Computed values

r2SCAN-D4//ωB97X-D3(BJ) gives the gas-phase reaction Si(CH3)3(NHSi(CH3)3) + B(OH)(OSiH3)2 → Si(CH3)3(OB(OSiH3)2) + Si(CH3)3(NH2) (second reactant: a molecular model of boron's hydroxyl; surface modeled: silica) (remark: not checked against measurements) a reaction enthalpy ΔH$_r$ (298 K) of -47.3 kJ/mol.

optB88-vdW//PBE0-D3(BJ) predicts that the gas-phase reaction Al(CH3CH(CH3)O)(CH3)2 → Al(CH3)3 + CH3CHO (remark: not checked against measurements) has a heat of reaction, ΔH, at 298 K of 172.1 kJ/mol.

r2SCAN-D4//ωB97X-D3(BJ) gives the gas-phase protolysis CoCp2 + HI → CoCpI + CpH (remark: the same calculation in ωB97M-V missed its lab check on transition metals' reaction enthalpies) a reaction enthalpy ΔH$_r$ (298 K) of 22.7 kJ/mol.

CCSD(T)//PBE0-D3(BJ) predicts that the gas-phase reaction P(nPr)3 → PH(nPr)2 + propene (remark: not checked against measurements) has a ΔrH(298 K) of 101.0 kJ/mol.

ωB97M-V//PBE0-D3(BJ) gives the gas-phase reaction Sr(C5Me5)2 + NH3 → Sr(C5Me5)(NH2) + C5Me5H (remark: not checked against measurements) a ΔrH(298 K) of 130.0 kJ/mol, a reaction Gibbs free energy at 298 K and 1 bar of 112 kJ/mol, a reaction Gibbs free energy at 500 K and 1 bar of 98 kJ/mol and a reaction Gibbs free energy at 700 K and 1 bar of 83 kJ/mol.

PBE0-D3(BJ)//ωB97X-D3(BJ) predicts that the gas-phase reaction MoOCl4 + Si(NH2)(OSiH3)3 → Mo(NHSi(OSiH3)3)(OH)Cl4 (second reactant: a molecular model of an amino group on oxide; surface modeled: silicon oxynitride) (remark: not checked against measurements) has a reaction enthalpy ΔH$_r$ (298 K) of 47.5 kJ/mol.

r2SCAN-D4//PBE0-D3(BJ) gives the gas-phase reaction B(OtBu)3 + HF → BF(OtBu)2 + tBuOH (remark: not checked against measurements) a ΔrH(298 K) of -24.2 kJ/mol.

optB88-vdW//PBE0-D3(BJ) predicts that the gas-phase reaction Al(CH3CH(CH2)CH3)2(hfac) → Al(CF2C(O)CHC(CF3)O)(CH3CH(CH2)CH3) + CH3CH(CH2F)CH3 (hfac: hexafluoroacetylacetonate) (remark: not checked against measurements) has a heat of reaction, ΔH, at 298 K of 100.7 kJ/mol.